AlPS2Se2 (P1) / DFT (LDA) / computed band gap 1.42 eV
orthorhombic BaCa3O4 (Cmmm) / DD-RSH-CAM / computed band gap 5.76 eV